Relaxed structures from a DFT study of B on Si's site next to Sc on Si's site in SiC (P63mc)

They can include metastable forms and reference structures, such as a clean host or a free molecule. Learned potentials proposed many of the starting structures, and made any amorphous part.

A periodic cell (BC200ScSi198, charge -2), relaxed in HSE06:
400
Lattice="15.3638 0 0 -7.6819 13.3055 0 0 0 20.1123" pbc="T T T"
Si 0 0.003 0.004
Si 3.072 0.002 0.002
Si 6.145 0.001 0
Si 9.218 0 0
Si 12.292 0.003 0.004
Si -1.536 2.662 0.005
Si 1.535 2.662 0.004
Si 4.607 2.662 0.003
Si 7.681 2.662 0.001
Si 10.757 2.661 0.004
Si -3.071 5.321 0.004
Si -0.001 5.321 0.004
Si 3.072 5.322 0.003
Si 6.145 5.322 0.001
Si 9.218 5.322 0.002
Si -4.609 7.983 0
Si -1.535 7.982 0.002
Si 1.536 7.982 0.003
Si 4.609 7.983 0.001
Si 7.682 7.983 0
Si -6.146 10.645 0
Si -3.073 10.645 0
Si 0 10.644 0
Si 3.073 10.644 0.001
Si 6.146 10.645 0.002
C 0 0.003 1.888
C 3.073 0.003 1.885
C 6.145 0 1.885
C 9.217 0 1.883
C 12.291 0.004 1.89
C -1.535 2.662 1.887
C 1.534 2.662 1.887
C 4.607 2.661 1.887
C 7.681 2.661 1.885
C 10.758 2.66 1.89
C -3.07 5.321 1.888
C -0.001 5.32 1.887
C 3.073 5.322 1.886
C 6.145 5.322 1.886
C 9.218 5.323 1.885
C -4.609 7.984 1.884
C -1.534 7.983 1.885
C 1.535 7.982 1.887
C 4.609 7.983 1.886
C 7.682 7.984 1.885
C -6.145 10.644 1.884
C -3.072 10.645 1.885
C 0 10.644 1.885
C 3.072 10.644 1.885
C 6.146 10.644 1.885
Si -0.003 1.78 2.532
Si 3.067 1.778 2.526
Si 6.143 1.775 2.518
Si 9.218 1.774 2.516
Si 12.3 1.78 2.534
Si -1.533 4.43 2.532
Si 1.535 4.434 2.525
Si 4.608 4.435 2.519
Si 7.682 4.435 2.517
Si 10.756 4.435 2.519
Si -3.071 7.097 2.515
Si 0 7.09 2.526
Si 3.072 7.095 2.519
Si 6.145 7.096 2.517
Si 9.219 7.096 2.517
Si -4.609 9.758 2.515
Si -1.536 9.756 2.518
Si 1.536 9.755 2.518
Si 4.609 9.758 2.517
Si 7.682 9.758 2.517
Si -6.145 12.42 2.515
Si -3.074 12.42 2.518
Si -0.001 12.418 2.516
Si 3.072 12.419 2.516
Si 6.146 12.42 2.519
C -0.003 1.779 4.418
C 3.064 1.78 4.414
C 6.143 1.775 4.406
C 9.216 1.773 4.401
C 12.305 1.782 4.426
C -1.534 4.43 4.418
C 1.538 4.436 4.405
C 4.609 4.436 4.407
C 7.682 4.436 4.407
C 10.755 4.436 4.404
C -3.072 7.1 4.399
C 0 7.086 4.414
C 3.073 7.096 4.407
C 6.146 7.097 4.407
C 9.219 7.097 4.406
C -4.609 9.758 4.403
C -1.536 9.755 4.407
C 1.535 9.755 4.406
C 4.61 9.758 4.407
C 7.682 9.758 4.406
C -6.142 12.417 4.399
C -3.075 12.42 4.407
C -0.002 12.418 4.405
C 3.07 12.417 4.401
C 6.146 12.418 4.404
Si 0.005 0.003 5.027
Si 3.069 0.007 5.033
Si 6.143 0.001 5.03
Si 9.218 0 5.029
Si 12.29 0.003 5.028
Si 4.601 2.661 5.034
Si 7.681 2.66 5.029
Si 10.757 2.659 5.028
Si -3.067 5.325 5.027
Si 3.068 5.319 5.036
Si 6.144 5.321 5.031
Si 9.222 5.321 5.032
Si -4.606 7.984 5.028
Si -1.532 7.976 5.033
Si 1.532 7.977 5.034
Si 4.607 7.983 5.031
Si 7.683 7.984 5.031
Si -6.144 10.647 5.028
Si -3.073 10.645 5.03
Si -0.001 10.643 5.03
Si 3.071 10.644 5.029
Si 6.146 10.648 5.032
Si -1.516 2.673 5.116
Si 1.52 2.674 5.071
Si 0.003 5.302 5.071
C 3.062 0.014 6.914
C 6.142 0.001 6.913
C 9.217 -0.001 6.912
C 12.286 -0.001 6.897
C 1.457 2.719 6.938
C 4.596 2.664 6.913
C 7.677 2.661 6.911
C 10.751 2.658 6.897
C 0.01 5.224 6.938
C -3.074 5.338 6.893
C 3.076 5.324 6.915
C 6.146 5.323 6.914
C 9.22 5.323 6.916
C -4.608 7.986 6.91
C -1.529 7.967 6.914
C 1.532 7.971 6.913
C 4.61 7.984 6.914
C 7.683 7.984 6.914
C -6.143 10.644 6.91
C -3.073 10.644 6.913
C -0.001 10.642 6.913
C 3.07 10.641 6.911
C 6.147 10.646 6.916
C -7.669 13.297 6.893
C -1.454 2.709 7.016
Si 1.51 0.936 7.536
Si 4.601 0.893 7.541
Si 7.681 0.888 7.542
Si 10.762 0.891 7.537
Si 13.845 0.872 7.534
Si 3.032 3.547 7.544
Si 6.136 3.546 7.542
Si 9.221 3.545 7.546
B 0.077 3.593 7.55
Si 12.287 3.571 7.534
Si -1.508 6.163 7.536
Si 1.515 6.175 7.544
Si 4.604 6.207 7.544
Si 7.683 6.208 7.544
Si 10.762 6.212 7.545
Si -3.066 8.862 7.541
Si 0.001 8.861 7.541
Si 3.066 8.863 7.542
Si 6.145 8.873 7.544
Si 9.223 8.873 7.542
Si -4.613 11.542 7.541
Si -1.537 11.531 7.541
Si 1.536 11.53 7.542
Si 4.607 11.536 7.546
Si 7.688 11.537 7.545
C 0.229 3.681 9.222
C 13.832 0.644 9.353
C 1.534 0.89 9.429
C 4.612 0.886 9.434
C 7.679 0.885 9.434
C 10.756 0.888 9.43
C 6.147 3.549 9.433
C 9.175 3.546 9.436
C 3.125 3.551 9.434
C 12.083 3.673 9.353
C -1.536 6.206 9.429
C 4.615 6.213 9.434
C 7.679 6.212 9.435
C 1.564 6.253 9.434
C 10.734 6.251 9.436
C -3.071 8.874 9.434
C 0.001 8.874 9.434
C 3.074 8.872 9.433
C 6.147 8.867 9.435
C 9.219 8.871 9.434
C -4.605 11.532 9.434
C -1.536 11.532 9.434
C 1.533 11.53 9.434
C 4.586 11.495 9.436
C 7.708 11.493 9.436
Sc -1.49 2.688 9.863
Si 3.065 0.008 10.046
Si 1.549 2.701 10
Si 10.73 2.682 10.041
Si 0.041 5.313 10
Si 3.075 5.324 10.046
Si 9.218 5.324 10.049
Si 12.264 5.342 10.04
Si -1.534 7.973 10.046
Si 6.147 10.643 10.049
Si 4.614 13.274 10.041
Si 7.686 13.272 10.04
Si 6.144 0 10.052
Si 9.223 0.003 10.05
Si 4.621 2.664 10.052
Si 7.668 2.662 10.054
Si 6.146 5.322 10.051
Si -4.614 7.997 10.055
Si 1.544 7.993 10.052
Si 4.609 7.984 10.051
Si 7.683 7.984 10.052
Si -6.136 10.634 10.055
Si -3.072 10.645 10.052
Si -0.001 10.644 10.052
Si 3.066 10.632 10.054
C 3.072 0.001 11.939
C 6.145 0 11.942
C 9.218 0 11.941
C 1.533 2.667 11.919
C 4.612 2.66 11.943
C 7.678 2.659 11.945
C 10.751 2.661 11.939
C -3.075 5.327 11.94
C 0.003 5.317 11.919
C 3.075 5.323 11.94
C 6.146 5.322 11.941
C 9.218 5.323 11.941
C -4.608 7.988 11.945
C -1.536 7.983 11.939
C 1.537 7.987 11.943
C 4.609 7.984 11.941
C 7.683 7.984 11.941
C -6.141 10.643 11.945
C -3.072 10.645 11.942
C 0 10.645 11.942
C 3.069 10.642 11.945
C 6.146 10.644 11.941
C -7.679 13.302 11.94
C 4.607 13.302 11.939
C -1.535 2.662 12.059
Si -0.009 1.783 12.566
Si 3.062 1.781 12.554
Si 6.144 1.774 12.57
Si 9.222 1.777 12.566
Si 12.305 1.782 12.566
Si -1.533 4.423 12.566
Si 1.53 4.432 12.554
Si 4.607 4.435 12.564
Si 7.683 4.435 12.566
Si 10.76 4.433 12.563
Si -3.072 7.092 12.565
Si 0.001 7.084 12.554
Si 3.071 7.095 12.564
Si 6.146 7.097 12.566
Si 9.221 7.096 12.566
Si -4.608 9.758 12.571
Si -1.536 9.754 12.565
Si 1.535 9.756 12.57
Si 4.609 9.759 12.566
Si 7.683 9.76 12.566
Si -6.149 12.422 12.565
Si -3.075 12.421 12.565
Si 0.001 12.419 12.566
Si 3.077 12.421 12.566
Si 6.146 12.425 12.563
C 0.015 1.766 14.474
C 3.073 1.775 14.456
C 6.145 1.774 14.465
C 9.216 1.774 14.463
C 12.278 1.766 14.474
C 1.535 4.435 14.458
C 4.609 4.436 14.461
C 7.682 4.435 14.462
C 10.756 4.435 14.463
C -1.536 4.452 14.474
C -3.074 7.099 14.463
C 0.001 7.096 14.456
C 3.073 7.097 14.461
C 6.146 7.097 14.461
C 9.219 7.097 14.462
C -4.608 9.758 14.465
C -1.536 9.758 14.462
C 1.536 9.758 14.465
C 4.609 9.758 14.462
C 7.682 9.758 14.462
C -6.144 12.416 14.463
C -3.073 12.419 14.462
C 0 12.418 14.462
C 3.071 12.417 14.463
C 6.146 12.42 14.463
Si 0.003 0.002 15.083
Si 3.072 0.003 15.078
Si 6.145 0 15.081
Si 9.219 0.001 15.081
Si 12.289 0.002 15.084
Si -1.536 2.662 15.062
Si 1.537 2.66 15.081
Si 4.607 2.661 15.078
Si 7.682 2.661 15.081
Si 10.755 2.659 15.084
Si -3.07 5.324 15.083
Si -0.001 5.323 15.081
Si 3.069 5.32 15.078
Si 6.145 5.322 15.08
Si 9.221 5.321 15.08
Si -4.608 7.983 15.081
Si -1.535 7.981 15.078
Si 1.535 7.982 15.078
Si 4.608 7.984 15.08
Si 7.682 7.984 15.08
Si -6.145 10.646 15.081
Si -3.072 10.645 15.081
Si 0 10.644 15.081
Si 3.072 10.645 15.081
Si 6.146 10.648 15.08
C 3.073 0.001 16.968
C 6.145 0 16.97
C 9.218 0 16.97
C -1.536 2.661 16.964
C 1.539 2.663 16.972
C 4.608 2.662 16.969
C 7.682 2.662 16.971
C 10.753 2.662 16.974
C -3.075 5.324 16.973
C 0.003 5.324 16.972
C 3.073 5.323 16.969
C 6.145 5.323 16.969
C 9.218 5.323 16.971
C -4.609 7.983 16.971
C -1.536 7.983 16.968
C 1.536 7.983 16.969
C 4.609 7.983 16.969
C 7.682 7.983 16.969
C -6.146 10.645 16.971
C -3.072 10.645 16.97
C 0 10.645 16.97
C 3.073 10.644 16.971
C 6.146 10.644 16.971
C -7.682 13.303 16.973
C 4.609 13.303 16.974
Si 1.535 0.889 17.598
Si 4.608 0.888 17.597
Si 7.682 0.888 17.598
Si 10.756 0.888 17.599
Si 13.828 0.89 17.597
Si -0.001 3.548 17.596
Si 3.072 3.549 17.599
Si 6.145 3.548 17.597
Si 9.219 3.548 17.6
Si 12.293 3.547 17.597
Si -1.536 6.208 17.598
Si 1.536 6.208 17.599
Si 4.608 6.209 17.597
Si 7.682 6.209 17.597
Si 10.755 6.209 17.6
Si -3.072 8.87 17.597
Si 0 8.869 17.597
Si 3.072 8.87 17.597
Si 6.145 8.871 17.597
Si 9.219 8.871 17.598
Si -4.609 11.533 17.597
Si -1.536 11.532 17.598
Si 1.537 11.532 17.598
Si 4.61 11.532 17.6
Si 7.681 11.533 17.6
C 1.537 0.888 19.491
C 4.609 0.888 19.49
C 7.682 0.887 19.49
C 10.755 0.887 19.492
C 13.827 0.888 19.491
C 0 3.548 19.49
C 3.073 3.549 19.492
C 6.145 3.548 19.49
C 9.218 3.548 19.493
C 12.292 3.548 19.491
C -1.536 6.209 19.491
C 1.537 6.209 19.492
C 4.609 6.209 19.49
C 7.682 6.209 19.49
C 10.755 6.209 19.492
C -3.072 8.87 19.49
C 0.001 8.87 19.49
C 3.072 8.87 19.49
C 6.145 8.87 19.49
C 9.218 8.87 19.49
C -4.609 11.532 19.49
C -1.536 11.532 19.49
C 1.536 11.531 19.49
C 4.609 11.532 19.493
C 7.682 11.532 19.492

A periodic cell (BC200ScSi198), relaxed in DD-r2SCAN (15.1% exact exchange):
400
Lattice="15.3472 0 0 -7.6736 13.291 0 0 0 20.0951" pbc="T T T"
Si -0.002 0.001 -0.001
Si 3.069 0 -0.001
Si 6.136 -0.001 0.001
Si 9.206 0.001 0
Si 12.275 0.001 -0.001
Si -1.536 2.658 0.001
Si 1.536 2.656 0.004
Si 4.602 2.657 0.004
Si 7.672 2.659 0
Si 10.741 2.659 -0.001
Si 0.001 5.315 -0.001
Si 3.07 5.316 0
Si 6.139 5.317 -0.001
Si 1.536 7.975 -0.002
Si 4.605 7.975 -0.001
Si 3.067 10.634 -0.001
C 9.206 -0.001 1.884
C 12.275 0 1.883
C 15.344 -0.001 1.883
C 1.537 2.653 1.892
C 4.601 2.654 1.892
C 7.672 2.656 1.885
C 10.741 2.657 1.884
C 13.812 2.656 1.885
C -3.069 5.313 1.882
C 0.002 5.313 1.884
C 3.071 5.315 1.885
C 6.139 5.315 1.885
C 9.208 5.314 1.882
C -1.533 7.971 1.881
C 1.537 7.973 1.883
C 4.605 7.974 1.884
C 7.672 7.97 1.876
C 10.743 7.97 1.878
C -3.07 10.631 1.883
C -0.001 10.63 1.882
C 3.067 10.632 1.884
C 6.132 10.633 1.876
C 9.204 10.632 1.881
C -4.604 13.287 1.885
C -1.539 13.287 1.888
Si -0.002 1.77 2.516
Si 3.07 1.761 2.526
Si 6.138 1.769 2.516
Si 9.207 1.771 2.513
Si 12.276 1.771 2.513
Si -1.533 4.428 2.512
Si 1.538 4.427 2.513
Si 4.605 4.428 2.515
Si 7.673 4.428 2.512
Si 10.743 4.429 2.511
Si -3.067 7.085 2.506
Si 0.004 7.085 2.509
Si 3.071 7.087 2.512
Si 6.139 7.087 2.511
Si 9.207 7.086 2.506
Si -4.606 9.742 2.5
Si -1.535 9.743 2.508
Si 1.533 9.745 2.512
Si 4.601 9.747 2.512
Si 7.663 9.743 2.495
Si -6.14 12.408 2.508
Si -3.074 12.401 2.518
Si -0.002 12.402 2.512
Si 3.067 12.404 2.512
Si 6.135 12.404 2.509
C 3.071 1.749 4.431
C -0.001 1.767 4.407
C 6.138 1.766 4.405
C 9.207 1.77 4.403
C 12.276 1.771 4.403
C -1.531 4.427 4.403
C 1.541 4.424 4.402
C 4.607 4.426 4.405
C 7.674 4.427 4.403
C 10.744 4.429 4.402
C -3.064 7.083 4.395
C 0.008 7.081 4.398
C 3.074 7.086 4.403
C 6.142 7.087 4.405
C 9.208 7.086 4.398
C -4.611 9.739 4.387
C -1.535 9.738 4.399
C 1.532 9.744 4.404
C 4.6 9.747 4.404
C 7.654 9.739 4.376
C -6.144 12.406 4.399
C -3.076 12.393 4.418
C -0.002 12.399 4.4
C 3.065 12.404 4.401
C 6.133 12.403 4.399
Si 12.273 -0.001 5.023
Si -1.534 2.655 5.027
Si 1.535 2.652 5.028
Si 4.606 2.653 5.03
Si 7.672 2.654 5.027
Si 10.742 2.656 5.024
Si -3.066 5.312 5.021
Si 0.007 5.309 5.022
Si 3.074 5.313 5.026
Si 6.142 5.314 5.026
Si 9.209 5.313 5.02
Si -4.599 7.967 5.007
Si -1.525 7.963 5.014
Si 1.539 7.971 5.022
Si 4.607 7.976 5.024
Si 7.676 7.977 5.016
Si -3.073 10.614 5.012
Si -0.004 10.629 5.024
Si 3.065 10.633 5.024
Si 6.133 10.635 5.023
Si 9.183 10.626 4.966
Si -1.535 13.284 5.025
Si 1.531 13.288 5.023
Si 7.664 13.285 5.027
Si -4.61 13.262 5.065
C 9.15 10.611 6.813
C 12.268 0.001 6.906
C -1.534 2.655 6.912
C 1.54 2.655 6.903
C 4.603 2.655 6.905
C 7.671 2.655 6.911
C 10.74 2.659 6.908
C -3.064 5.314 6.907
C 0.013 5.308 6.904
C 3.079 5.316 6.91
C 6.149 5.323 6.912
C 9.211 5.317 6.905
C -4.592 7.967 6.892
C -1.513 7.954 6.896
C 1.544 7.972 6.907
C 4.614 7.98 6.91
C 7.687 7.985 6.916
C -3.078 10.591 6.901
C -0.014 10.628 6.912
C 3.062 10.635 6.91
C 6.135 10.639 6.914
C -1.536 13.277 6.9
C 1.529 13.289 6.906
C 7.657 13.278 6.907
C -4.618 13.227 7.022
Si 7.669 0.88 7.542
Si 10.735 0.886 7.537
Si 13.802 0.882 7.542
Si 0.005 3.54 7.544
Si 3.073 3.54 7.542
Si 6.141 3.549 7.544
Si 9.206 3.544 7.537
Si 12.278 3.541 7.537
Si -1.519 6.187 7.534
Si 1.544 6.199 7.538
Si 4.612 6.207 7.537
Si 7.687 6.217 7.53
Si 10.747 6.199 7.528
Si -3.039 8.818 7.525
Si 0.011 8.854 7.534
Si 3.076 8.864 7.535
Si 6.146 8.873 7.532
Si 9.235 8.889 7.484
Si -4.674 11.359 7.484
Si -1.561 11.51 7.531
Si 1.522 11.519 7.537
Si 4.596 11.524 7.538
Si 1.487 0.896 7.558
Si 4.631 0.892 7.563
Si 7.675 11.512 7.562
C 7.685 0.882 9.43
C 10.73 0.893 9.427
C 13.776 0.884 9.43
C 1.39 0.964 9.391
C 4.713 0.961 9.394
C 12.273 3.55 9.426
C -0.003 3.56 9.431
C 3.074 3.552 9.428
C 6.161 3.594 9.431
C 9.206 3.56 9.427
C -1.511 6.179 9.424
C 1.547 6.208 9.427
C 4.62 6.223 9.427
C 10.746 6.219 9.419
C 7.728 6.292 9.424
C -2.972 8.761 9.415
C 0.026 8.858 9.425
C 3.089 8.87 9.426
C 6.167 8.899 9.424
C 9.496 9.178 9.355
C -4.931 10.734 9.362
C -1.63 11.508 9.423
C 1.508 11.521 9.427
C 4.595 11.53 9.428
C 7.732 11.499 9.48
Sc -4.659 13.021 9.877
Si -1.534 2.662 10.048
Si 4.616 2.669 10.047
Si 7.672 2.666 10.048
Si 10.738 2.665 10.048
Si -3.059 5.32 10.046
Si 3.082 5.32 10.048
Si 9.223 5.334 10.05
Si -4.532 7.984 10.048
Si 1.558 7.977 10.049
Si -0.032 10.628 10.049
Si 3.06 10.64 10.05
Si 6.13 0.018 10.051
Si 9.204 0.005 10.052
Si 12.257 0.01 10.052
Si 15.317 0.014 10.059
Si 1.529 2.662 10.05
Si 0.015 5.31 10.051
Si 6.162 5.361 10.051
Si -1.47 7.929 10.054
Si 4.621 7.989 10.051
Si 7.682 8.063 10.072
Si -3.1 10.47 10.073
Si 6.147 10.67 10.061
B 9.038 10.757 10.193
C 9.168 10.662 11.848
C 6.135 0 11.935
C 9.203 0.004 11.935
C 12.265 0.009 11.936
C 15.331 0.016 11.943
C -1.537 2.667 11.933
C 1.537 2.664 11.935
C 4.608 2.667 11.933
C 7.673 2.664 11.932
C 10.74 2.666 11.932
C -3.066 5.324 11.929
C 0.009 5.319 11.936
C 3.078 5.324 11.932
C 6.152 5.338 11.93
C 9.213 5.328 11.93
C -4.596 7.985 11.922
C -1.518 7.969 11.936
C 1.544 7.979 11.933
C 4.614 7.988 11.93
C 7.699 8.014 11.924
C -3.084 10.62 11.933
C -0.013 10.635 11.93
C 3.06 10.64 11.932
C 6.123 10.65 11.939
C -4.612 13.282 12.022
Si -4.645 9.769 12.532
Si 0.001 1.782 12.563
Si 3.071 1.757 12.552
Si 6.134 1.775 12.56
Si 9.205 1.777 12.561
Si 12.275 1.781 12.561
Si -1.53 4.436 12.56
Si 1.543 4.429 12.562
Si 4.611 4.435 12.558
Si 7.678 4.437 12.559
Si 10.746 4.437 12.559
Si -3.061 7.094 12.56
Si 0.013 7.087 12.568
Si 3.078 7.093 12.561
Si 6.148 7.106 12.555
Si 9.222 7.099 12.555
Si -1.539 9.742 12.565
Si 1.529 9.752 12.559
Si 4.598 9.76 12.563
Si 7.672 9.79 12.556
Si -6.148 12.417 12.563
Si -3.086 12.413 12.565
Si -0.008 12.41 12.562
Si 3.062 12.413 12.565
Si 6.13 12.422 12.567
C 4.61 4.438 14.449
C 7.676 4.435 14.448
C 10.744 4.436 14.449
C -3.07 7.095 14.448
C 6.146 7.1 14.444
C 9.209 7.096 14.442
C -4.622 9.758 14.433
C 1.531 9.751 14.449
C 7.67 9.758 14.447
C 0 1.779 14.455
C 3.07 1.785 14.456
C 6.138 1.774 14.452
C 9.207 1.777 14.451
C 12.276 1.779 14.452
C -1.534 4.437 14.451
C 1.539 4.436 14.453
C 0.004 7.091 14.455
C 3.074 7.094 14.45
C -1.539 9.747 14.451
C 4.6 9.754 14.451
C -6.155 12.403 14.461
C -3.062 12.399 14.459
C -0.001 12.407 14.452
C 3.065 12.41 14.454
C 6.131 12.413 14.456
Si -0.005 0.005 15.075
Si 3.066 0.003 15.058
Si 6.137 0 15.073
Si 9.205 0.004 15.072
Si 12.273 0.007 15.074
Si -1.534 2.663 15.072
Si 1.539 2.662 15.073
Si 4.602 2.663 15.071
Si 7.671 2.661 15.071
Si 10.742 2.663 15.071
Si -3.068 5.321 15.07
Si 0.004 5.318 15.073
Si 3.073 5.32 15.071
Si 6.142 5.323 15.067
Si 9.209 5.322 15.068
Si -4.606 7.986 15.063
Si -1.533 7.976 15.072
Si 1.537 7.978 15.072
Si 4.606 7.982 15.069
Si 7.676 7.986 15.067
Si -3.077 10.635 15.067
Si -0.004 10.636 15.071
Si 3.065 10.638 15.072
Si 6.135 10.642 15.071
Si 9.2 10.642 15.076
C -4.605 7.979 16.949
C -0.004 0.005 16.96
C 3.068 0.002 16.952
C 6.138 0.003 16.958
C 9.205 0.003 16.957
C 12.274 0.005 16.957
C -1.536 2.662 16.957
C 1.534 2.661 16.959
C 4.605 2.662 16.958
C 7.672 2.662 16.956
C 10.741 2.662 16.955
C -3.069 5.319 16.954
C 0.001 5.317 16.957
C 3.071 5.319 16.956
C 6.14 5.321 16.953
C 9.208 5.32 16.952
C -1.535 7.976 16.955
C 1.536 7.977 16.956
C 4.605 7.977 16.953
C 7.674 7.979 16.951
C -3.074 10.631 16.953
C -0.003 10.634 16.955
C 3.066 10.635 16.955
C 6.136 10.637 16.955
C 9.206 10.635 16.959
Si 1.535 0.888 17.583
Si 4.601 0.888 17.582
Si 7.671 0.889 17.585
Si 10.74 0.889 17.584
Si 13.81 0.89 17.585
Si 0.001 3.545 17.586
Si 3.069 3.546 17.585
Si 6.137 3.547 17.584
Si 9.207 3.547 17.582
Si 12.277 3.547 17.583
Si -1.534 6.203 17.583
Si 1.536 6.204 17.584
Si 4.605 6.205 17.583
Si 7.673 6.206 17.58
Si 10.743 6.206 17.579
Si -3.07 8.862 17.582
Si 0 8.862 17.583
Si 3.07 8.863 17.583
Si 6.139 8.864 17.581
Si 9.208 8.864 17.582
Si -4.606 11.523 17.581
Si -1.539 11.52 17.581
Si 1.532 11.522 17.583
Si 4.601 11.523 17.582
Si 7.671 11.523 17.583
C 1.534 0.886 19.476
C 4.602 0.886 19.475
C 7.671 0.887 19.476
C 10.74 0.887 19.474
C 13.81 0.887 19.475
C 0 3.543 19.478
C 3.069 3.544 19.477
C 6.137 3.545 19.477
C 9.207 3.545 19.473
C 12.277 3.544 19.474
C -1.534 6.201 19.473
C 1.535 6.202 19.475
C 4.604 6.203 19.474
C 7.673 6.202 19.47
C 10.743 6.202 19.47
C -3.07 8.86 19.473
C 0 8.86 19.473
C 3.07 8.861 19.473
C 6.138 8.862 19.471
C 9.208 8.86 19.472
C -4.605 11.519 19.473
C -1.537 11.519 19.473
C 1.533 11.52 19.474
C 4.601 11.521 19.472
C 7.671 11.52 19.473
Si -3.07 5.316 20.092
Si 9.208 5.316 20.092
Si -4.605 7.973 20.09
Si -1.534 7.973 20.092
Si 7.673 7.973 20.089
Si -6.141 10.634 20.091
Si -3.071 10.633 20.092
Si -0.002 10.632 20.093
Si 6.135 10.635 20.089
